compound; space group; method; remark; hole mass (harmonic mean over directions) [m_e]
CS2; P42/mnm; PBEsol+D3; doubtful; 1.095